Calculated properties

| compound | space group | case | theory | result |
|---|---|---|---|---|
| VPt₃ | P6₃/mmc, hexagonal | - | PBEsol+DMFT | largest long-lived d-shell local moment in the paramagnetic state 0.643 μ_B; max. d-shell μ_inst 1.969 μ_B; quasiparticle mass enhancement 1.294 |
| VNi₃Se₄ | P-42m, tetragonal | - | PBEsol+DMFT | largest long-lived d-shell local moment in the paramagnetic state 0.266 μ_B; max. d-shell μ_inst 1.891 μ_B; quasiparticle mass enhancement 1.590 |
| Ca2MnS3 | C2/m | at 6 GPa | PBEsol+DMFT | largest long-lived d-shell local moment in the paramagnetic state 4.753 μ_B; max. d-shell μ_inst 4.779 μ_B |
| PdGa₂F₈ | C2/m, monoclinic | external pressure of 4 GPa | PBEsol+DMFT | largest long-lived d-shell local moment in the paramagnetic state 1.877 μ_B; max. d-shell μ_inst 1.907 μ_B |